DFT results

crystal  space group  system  theory  calculated E_gap [eV]
O8ScSi2Ta  I-4m2  +0.75% (110) biaxial strain  rSCAN  4.1